Calculated properties

| crystal | symmetry | system | functional | remark | result |
|---|---|---|---|---|---|
| tetragonal CePtSi | I4_1md | (100) surface plane, 6.1 Å film | GAM | doubtful: it includes the strain energy of another functional's geometry | surface energy 1.2 J/m² |
| rhombohedral Ga4AlPSb4 | R3m | (11-20) surface plane, 8.5 Å film | OFR2 | - | ionization energy 4.8 eV |